Simulation summary

Q: What does ωB97X-D3(BJ) give for the transition state for the gas-phase silylation reaction ZnCl2 + SiH4 → Zn(SiH3)Cl + HCl (singlet path)?
A: The incipient H–Cl bond distance is 1.60 angstrom and the Mayer bond order (MBO) of the H–Cl bond being formed is 0.39.

Task: estimate the B2GP-PLYP-D3(BJ)//ωB97X-D3(BJ) result for the gas-phase dissociation GaH2(NMe2) → GaH(NMe2) + H (remark: not checked against measurements).
Answer: BDE at 0 K 3.42 eV

Task: estimate the r2SCAN-D4/SMD//B3LYP-D4 result for the aqueous cleavage of the Ge-O bond of GeF3-OSiH3 (a cluster model of SiGe's oxide) by F⁻ (3 further explicit waters, etchant at 1 mol/L, associative path) (remark: this method missed its lab check; the change with temperature is unreliable).
Answer: log10 of the per-bond transition state theory rate in s⁻¹ at 80 °C in 1 M etchant 5.8

Task: estimate the harmonic transition-state theory on r2SCAN+rVV10//rev-vdW-DF2 result for the elementary step Al(C2H5)Cl* → AlCl* + C2H5* on θ-CuAl2(001) with Al termination (remark: the same calculation in rev-vdW-DF2 missed its lab check on barriers).
Answer: decadic logarithm of the forward rate coefficient in s⁻¹ at 200 °C 6.3, decadic logarithm of the forward rate coefficient in s⁻¹ at 300 °C 7.4, decadic logarithm of the forward rate coefficient in s⁻¹ at 400 °C 8.2 and log10 of the backward rate constant in site⁻¹ s⁻¹ at 300 °C and unit coverages 10.5